{"formula": "Y4Se7S", "sg": "P1", "xc": "r2SCAN", "⟨V_Bader⟩(Y) [Å^3]": 14.9, "⟨V_Bader⟩(Se) [Å^3]": 26.7, "⟨V_Bader⟩(S) [Å^3]": 28.0}
{"formula": "Mg2Pt4CuSi3", "sg": "P-4m2", "xc": "r2SCAN", "ρλ figure of merit along the worst transport axis [×10⁻¹⁶ Ω m²]": 31.3}